Relaxed structures from a DFT study of a free-standing (101) film of 5 cation layers cut from non-polar orthorhombic (Pbcn) ZrO2; indexed on a 5.0 × 5.6 × 5.2 Å cell, bare

They can include metastable forms, forms that only their symmetry keeps from distorting, and reference structures, such as a clean host or a free molecule. Many lattices were held, and may come from another functional. Learned potentials proposed many of the starting structures, and made any amorphous part.

A film (20 O and 10 Zr atoms), relaxed in r2SCAN+rVV10:
30
Lattice="5.615 0 0 0 7.2216 0 0 0 21.9" pbc="T T F"
O 1.145 6.993 6.994
O 3.616 5.904 7.449
Zr 1.782 5.11 7.541
O 0.307 3.455 7.629
Zr 1.285 1.628 7.782
O 2.865 3.155 7.766
O 5.173 1.152 8.844
Zr 4.355 3.044 9.22
Zr 3.97 6.698 9.215
O 2.488 1.029 9.261
O 2.092 5.476 9.446
O 4.913 4.992 9.776
O 0.753 2.93 10.497
Zr 0.956 4.942 11.029
O 3.589 2.801 11.099
Zr 1.875 1.369 11.209
O 3.444 7.023 11.285
O 0.629 6.973 11.495
O 2.169 4.415 12.59
O 5.213 4.983 12.784
Zr 4.44 6.968 12.999
O 5.298 1.721 13.06
O 2.59 1.501 13.179
Zr 3.928 3.346 13.294
Zr 1.387 5.097 14.319
O 3.149 6.12 14.301
Zr 1.085 1.793 14.518
O 0.493 7.009 14.662
O 5.578 3.472 14.838
O 2.552 3.357 14.906

A film (20 O and 10 Zr atoms), relaxed in r2SCAN+rVV10:
30
Lattice="5.615 0 0 0 7.2216 0 0 0 22.4" pbc="T T F"
O 0.764 7.091 6.987
O 5.537 3.68 7.45
O 3.266 5.773 7.544
O 2.359 3.223 7.69
Zr 0.844 1.714 7.75
Zr 1.272 5.29 7.797
O 4.632 1.57 8.611
Zr 3.939 3.721 8.786
Zr 3.8 6.982 9.151
O 1.87 0.911 9.274
O 5.326 5.507 9.367
O 2.363 5.241 9.639
O 3.286 2.949 10.656
O 0.371 3.121 10.837
O 3.643 0.11 11.098
Zr 1.761 1.573 11.246
Zr 1.066 5.09 11.187
O 0.922 7 11.795
O 4.855 5.151 12.257
Zr 4.359 3.205 12.429
O 2.139 4.27 12.729
O 2.987 1.597 13.005
O 0.144 1.749 13.028
Zr 4.536 7.071 13.038
O 4.154 3.792 14.43
O 2.947 6.6 14.431
Zr 1.562 1.047 14.456
Zr 2.439 4.507 14.649
O 0.17 6.882 14.634
O 1.649 2.782 15.413

A film (20 O and 10 Zr atoms), relaxed in r2SCAN+rVV10:
30
Lattice="5.615 0 0 0 7.2216 0 0 0 21.6" pbc="T T F"
O 2.625 6.869 7.016
O 5.588 6.845 7.161
O 0.759 3.335 7.336
Zr 1.256 1.239 7.645
Zr 1.325 5.331 7.683
O 2.983 1.838 8.685
Zr 3.951 6.923 8.739
O 2.969 4.866 8.889
O 5.443 1.374 9.036
O 5.482 5.292 9.226
Zr 4.696 3.292 9.296
O 1.747 7.006 9.292
O 0.969 3.332 10.408
Zr 2.084 1.629 10.734
Zr 1.389 5.506 10.797
O 3.675 7.128 10.844
O 3.84 2.892 10.958
O 0.989 0.095 11.81
O 5.467 4.938 12.323
O 2.676 4.962 12.27
O 2.327 2.116 12.704
Zr 4.172 6.623 12.836
O 4.745 1.323 13.13
Zr 4.159 3.285 13.073
Zr 1.035 1.079 13.822
Zr 1.421 4.923 13.979
O 2.585 6.872 14.099
O 0.392 3.157 14.285
O 0.059 6.484 14.384
O 3.14 4.038 14.584
